Crystal; System; Method; Remark; Result
HfO2 on Si(001); "O vacancy (charge +1; spin moment 1 μB; 3.2 Å into the amorphous HfO2 from the interface; nearest its centre are Hf at 2.1 Å, Hf at 2.2 Å and Hf at 2.4 Å) in a stack"; PBEsol on HSE06 geometries; "atoms' shifts narrowly missed their lab check; one small model of the interface"; "initial-state O 1s core-level shift (CLS) in binding energy due to the defect for a single atom at 2.8 Å from its centre (higher in value of 2 inequivalent sites there) 0.33 eV; mean initial-state O 1s core-electron binding energy shift (ΔCEBE) induced by the defect on 2 atoms lying 2.9 Å from its centre 0.37 eV; change in initial-state O 1s binding energy caused by the defect at one atom 3.0 Å from its centre 0.29 eV; change in initial-state O 1s binding energy caused by the defect at one atom 3.1 Å from its centre 0.21 eV; change in initial-state O 1s binding energy caused by the defect at one atom 3.2 Å from its centre 0.29 eV; change in initial-state O 1s binding energy caused by the defect at one atom 3.3 Å from its centre 0.24 eV"
amorphous In2O3 with an amorphous HfO2 overlayer; "O vacancy with added S (charge +2; 2.6 Å into the amorphous HfO2 from the interface; nearest its centre are S at 0.0 Å, O at 1.6 Å and In at 2.7 Å) in a stack"; PBEsol on HSE06 geometries; "atoms' shifts narrowly missed their lab check; one small model of the interface; includes a wider rearrangement of the stack"; "change in initial-state O 1s binding energy caused by the defect at one atom 1.6 Å from its centre 2.10 eV; change in initial-state In 3d binding energy caused by the defect at one atom 2.7 Å from its centre 0.28 eV; defect-induced initial-state Hf 4f binding-energy shift for one atom 2.7 Å from the defect center (lower-valued of 2 site types at that distance) 0.00 eV; initial-state Hf 4f core-level shift (CLS) in binding energy due to the defect for a single atom at 2.7 Å from its centre (higher in value of 2 inequivalent sites there) 0.11 eV; change in initial-state O 1s binding energy caused by the defect at one atom 2.7 Å from its centre -0.39 eV; defect-induced initial-state O 1s binding-energy shift for one atom 2.9 Å from the defect center (lower-valued of 2 site types at that distance) -0.07 eV"